Computed values

We ran r²SCAN+rVV10 on a surface Hf atom (bonded to 4 O, and to O of the adsorbate; 0.9 Å below the adsorbate-free surface's top heavy atom) beside reacted HCOOH (split into CHO2 (on Hf) and H (on O)) on clean m-HfO₂(001) (θ = 0.95 nm⁻²) (remark: the surface is metastable, as it has a lower form; other products may be lower) and found that its smallest bond length d(Hf–O) is 1.92 Å, its maximum Hf–O bond length is 2.13 Å and its Hf(surface)-O(adsorbate) bond distance is 2.07 Å.